First-principles data

r2SCAN run on TiCo₇ (Fm3̄m, No. 225), on the lattice of TiRh7 (remark: doubtful) finished: density of states within about 0.2 eV of the Fermi level = 0.527 states/eV per atom, spin polarisation near the Fermi level = -19.68 %, largest spin moment on one atom = 2.008 μB
HSE06 run on Ba2MnH7 (Cm) (remark: doubtful) finished: electron effective mass = 1.31 electron masses
r2SCAN run on BaCaBeSb₂ (Cmc2₁, No. 36) finished: longest distance from Be to its first shell of neighbours = 2.700 Å
HISS+SOC run on Ga5Al2SbAs6 (R3m) finished: electron effective mass = 0.09 electron masses